Calculated properties

crystal & space group & system & functional & result \\
\hline
Sc2AlGaSiO8 & Cm & +1% biaxial strain in the (010) plane & DFT-PBEsol & maximum distance from Sc to its first-shell neighbors 2.074 Å; strain perpendicular to the (010) plane -0.519 % \\
ScTaO4 & Pc & at 3 GPa & DFT-PBEsol & maximum distance from Sc to its first-shell neighbors 2.222 Å; dilatation ΔV/V -1.735 % \\
ScMnNi$_2$P$_2$ & Pmn2$_1$ & - & DFT-PBEsol & maximum distance from Sc to its first-shell neighbors 2.815 Å \\
YSc$_2$InN$_4$ & Cm & uniaxial [100] strain of +1% & DFT-PBEsol & maximum distance from Sc to its first-shell neighbors 2.382 Å; average transverse strain -0.201 % \\
Sc$_2$InGa$_3$N$_6$ & Pm & under biaxial strain of +1.5% in the (010) plane & DFT-PBEsol & maximum distance from Sc to its first-shell neighbors 2.319 Å; strain perpendicular to the (010) plane -0.812 % \\
ScInN$_2$ & C2/m & under biaxial strain of -1% in the (001) plane & DFT-PBEsol & maximum distance from Sc to its first-shell neighbors 2.295 Å; strain perpendicular to the (001) plane 0.808 % \\
ScInO2Se & P2/m & at 5 GPa & DFT-PBEsol & maximum distance from Sc to its first-shell neighbors 1.976 Å; dilatation ΔV/V -5.380 % \\
BaScInSi$_2$ & Cmmm & under biaxial strain of +2.4% in the (001) plane & DFT-PBE & maximum distance from Sc to its first-shell neighbors 2.838 Å; strain perpendicular to the (001) plane -3.517 % \\
Sc$_3$InN$_4$ & C2/m & pressure: 3 GPa & DFT-PBE & maximum distance from Sc to its first-shell neighbors 2.284 Å; dilatation ΔV/V -1.532 % \\
Sc8P3I3 & C2/m & -1.5% uniaxial strain along [001] & DFT-PBE & maximum distance from Sc to its first-shell neighbors 3.317 Å; average transverse strain 0.341 % \\
Sr$_2$ScTaO$_6$ & C2/c & under biaxial strain of +1.5% in the (001) plane & DFT-PBEsol & maximum distance from Sc to its first-shell neighbors 2.122 Å; strain perpendicular to the (001) plane -1.117 % \\
LuLa$_4$Sc$_3$Si$_4$ & C2/m & uniaxial [001] strain of -0.5% & DFT-PBEsol & maximum distance from Sc to its first-shell neighbors 3.051 Å; average transverse strain 0.094 % \\
YSc2In2N5 & Imm2 & -2% biaxial strain in the (001) plane & DFT-r2SCAN & maximum distance from Sc to its first-shell neighbors 2.294 Å; strain perpendicular to the (001) plane 1.193 % \\
YSc$_2$AlN$_4$ & C2 & under biaxial strain of -0.75% in the (100) plane & DFT-PBEsol & maximum distance from Sc to its first-shell neighbors 2.311 Å; strain perpendicular to the (100) plane 0.353 % \\
Sc4InN5 & Immm & - & DFT-PBE & maximum distance from Sc to its first-shell neighbors 2.286 Å \\
GaSc2AlB2N6 & Cm & -1% uniaxial strain along [100] & DFT-PBE & maximum distance from Sc to its first-shell neighbors 2.584 Å; average transverse strain 0.251 % \\
YSc2GaN4 & Cm & at 12 GPa & DFT-PBEsol & maximum distance from Sc to its first-shell neighbors 2.310 Å; dilatation ΔV/V -5.757 % \\
Sc$_3$AlN$_4$ & Pm & under biaxial strain of -2% in the (010) plane & DFT-PBE & maximum distance from Sc to its first-shell neighbors 2.254 Å; strain perpendicular to the (010) plane 2.431 % \\
Sc$_3$GaAl$_2$N$_6$ & Amm2 & under biaxial strain of +1.2% in the (100) plane & DFT-r2SCAN & maximum distance from Sc to its first-shell neighbors 2.237 Å; strain perpendicular to the (100) plane -0.884 % \\
scandium aluminate (ScAlO$_3$) & C2/m & under biaxial strain of +0.8% in the (001) plane & DFT-PBEsol & maximum distance from Sc to its first-shell neighbors 2.181 Å; strain perpendicular to the (001) plane -0.467 % \\
Cu$_2$Sc$_2$S$_3$Se & C2 & pressure: 1 GPa & DFT-PBEsol & maximum distance from Sc to its first-shell neighbors 2.554 Å; dilatation ΔV/V -1.357 % \\
Sc$_7$AlN$_8$ & C2/m & uniaxial [100] strain of +2.4% & DFT-PBEsol & maximum distance from Sc to its first-shell neighbors 2.317 Å; average transverse strain -0.499 % \\
KScHf$_2$O$_6$ & Amm2 & - & DFT-r2SCAN & maximum distance from Sc to its first-shell neighbors 1.968 Å \\
ScInAl$_2$N$_4$ & Pm & under biaxial strain of +1% in the (100) plane & DFT-PBEsol & maximum distance from Sc to its first-shell neighbors 2.150 Å; strain perpendicular to the (100) plane -1.165 % \\
Sc5AlN6 & C2/m & +0.5% uniaxial strain along [100] & DFT-PBE & maximum distance from Sc to its first-shell neighbors 2.317 Å; average transverse strain -0.107 % \\
Y$_3$Sc$_2$InN$_6$ & P2/m & uniaxial [100] strain of +0.75% & DFT-PBEsol & maximum distance from Sc to its first-shell neighbors 2.378 Å; average transverse strain -0.162 % \\
Sc2GaAlN4 & Imm2 & +1% uniaxial strain along [010] & DFT-PBEsol & maximum distance from Sc to its first-shell neighbors 2.278 Å; average transverse strain -0.250 % \\
scandium monogermanide (ScGe) & Cmcm & - & DFT-PBEsol & maximum distance from Sc to its first-shell neighbors 3.013 Å \\
YScAl$_4$N$_6$ & Cm & under biaxial strain of -0.75% in the (001) plane & DFT-r2SCAN & maximum distance from Sc to its first-shell neighbors 2.259 Å; strain perpendicular to the (001) plane 1.792 % \\
Ge2Sc2S2Te3 & Cm & at 3 GPa & DFT-r2SCAN & maximum distance from Sc to its first-shell neighbors 2.970 Å; dilatation ΔV/V -6.086 % \\
ScSbSeTe$_2$ & P2$_1$/m & under biaxial strain of -3% in the (001) plane & r²SCAN+D3(BJ) & maximum distance from Sc to its first-shell neighbors 3.019 Å; strain perpendicular to the (001) plane 2.917 % \\
Sc$_4$InAlN$_6$ & C2/m & uniaxial [001] strain of +2% & DFT-PBE & maximum distance from Sc to its first-shell neighbors 2.359 Å; average transverse strain -0.405 % \\